{"compound": "V7Ge", "space_group": "#200", "method": "PET-OMat-S (machine-learned potential)", "shear modulus (Hill average) [GPa]": 74.68, "Young's modulus (Hill average) [GPa]": 196.7, "elastic constant C11 [GPa]": 281.5, "elastic constant C12 [GPa]": 127.6, "elastic constant C44 [GPa]": 73.21, "Poisson's ratio (Hill average)": 0.317}
{"compound": "Nb2VS2Se4", "space_group": "P3m1", "method": "LDA", "remark": "doubtful: it includes the strain energy of another functional's geometry", "formation energy [eV per atom]": -0.88}
{"compound": "Y2C electride", "space_group": "R-3m", "method": "WC", "density of states within about 0.2 eV of the Fermi level [states/eV per atom]": 0.938, "mean Fermi velocity [10⁵ m/s]": 2.156}
{"compound": "Ti5Ir6Al", "space_group": "#71", "method": "HSE", "volume [Å³ per atom]": 14.5}
{"compound": "FeMn2S4", "space_group": "#12", "method": "rev-vdW-DF2+SOC", "net magnetic moment [μB per atom]": 0.27}
{"compound": "WMoCo3Al3", "space_group": "#25", "method": "PBEsol+DMFT", "largest lasting moment of a d shell in the paramagnet [μB]": 0.983, "largest instantaneous moment of a d shell [μB]": 1.780, "mass enhancement of the quasiparticles": 2.045}
{"compound": "GeCl3", "space_group": "#148", "system": "under 2 GPa", "method": "r2SCAN+D3(BJ)", "theoretical smallest direct gap [eV]": 4.099}
{"compound": "manganese telluride (MnTe)", "space_group": "#216", "system": "(111)-plane biaxial strain: +1.5%", "method": "HSE", "net magnetic moment [μB per atom]": 2.50}